Calculated properties

According to r²SCAN, S incorporated on the N sublattice (S_N) in alpha-GaN (charge +1) has a mean QTAIM charge q(Ga) of 4 atoms 2.3 Å from the centre of the defect of 1.56 e, a mean QTAIM charge q(N) of 9 atoms 3.2 Å from the centre of the defect of -1.60 e, a net Bader charge of one gallium atom located 3.2 Å from the centre of the defect of 1.63 e and a mean QTAIM charge q(N) of 2 atoms 3.3 Å from the centre of the defect of -1.60 e.